Computed values

Crystal & Case & Functional & Remark & ¹⁷O QCC (C_Q) [MHz] \\
\hline
amorphous InGaZnO4 & O atom (bonded to 1 In, 1 Ga and 1 Zn; 2.84 Å from the defect) at an O vacancy holding one H (charge -1; as H on metal; the missing O was bonded to 3 In and 1 Zn; nearest metals Zn at 1.5 Å, Zn at 1.7 Å, Zn at 1.8 Å, Zn at 2.4 Å and Zn at 3.2 Å) & LAK on r2SCAN geometries & such values missed their lab check; a learned potential made the glass; metals trap two of the electrons, and in HSE06 such forms are almost never as stable as charge +1; includes a lasting rearrangement of the glass & -3.56 \\